{"compound": "CdZn3Si2O8", "space_group": "Imm2", "system": "Si-site Ge, on 1 of 4 sublattice sites", "method": "B1WC", "calculated widest gap near the Fermi level [eV]": 2.978, "calculated gap between filled and empty levels [eV]": 2.978}
{"compound": "Hf2TiS2Se4", "system": "Bi substituting for S in a sheet, 1 in 6", "method": "HSE06 hybrid DFT", "remark": "doubtful", "calculated widest gap near the Fermi level [eV]": 0.345, "calculated gap between filled and empty levels [eV]": 0.000}
{"compound": "Mg4STe3", "space_group": "Pmm2", "system": "S-site P, on 1 of 4 sublattice sites", "method": "TASK", "calculated widest gap near the Fermi level [eV]": 2.975, "calculated gap between filled and empty levels [eV]": 0.643}
{"compound": "K2WO3S", "space_group": "P-1", "system": "S-site Sb, on 1 of 4 sublattice sites", "method": "HSE06 hybrid DFT", "calculated widest gap near the Fermi level [eV]": 1.627, "calculated gap between filled and empty levels [eV]": 1.332, "net spin moment of the cell [μB]": 1, "largest spin moment on one atom [μB]": 0.354}